{"compound": "ZnScGaTiO6", "space_group": "P2/m, #10", "method": "r2SCAN", "theoretical band gap [eV]": 3.19}
{"compound": "Ti7F27", "space_group": "P1, #1", "method": "r2SCAN+U+rVV10", "density [g/cm³]": 2.71}
{"compound": "W2NiPt3", "space_group": "Pmmn, #59", "method": "r2SCAN", "shear modulus [GPa]": 129, "Young's modulus [GPa]": 338}
{"compound": "AlAs", "space_group": "P42/mnm", "method": "an optimally tuned hybrid (PBE-based, with a spin-orbit correction)", "theoretical excess of the least direct gap over the band gap, by the optimally tuned hybrid [eV]": 0.20}